DFT results

Calculations on Va_O⁰ in Ba₃ScIr₂O₉ (barium scandium iridium oxide) in #194 with r²SCAN yield a vacancy-induced Δμ_tot of 0.12 μB.

Calculations on HfLu₁₁O₄₈Y₁₂ in #1 with r²SCAN yield a formation energy per atom of -3.2 eV atom⁻¹.

With r2SCAN+U, we obtain for the (0 1 0) double perovskite La₂MnO₆Ti surface a H adsorption energy at an anion site of 0.19 eV.

With r2SCAN+rVV10, we obtain for LaSbO₄ (lanthanum orthoantimonate) in #14 a formation energy per atom of -2.6 eV atom⁻¹.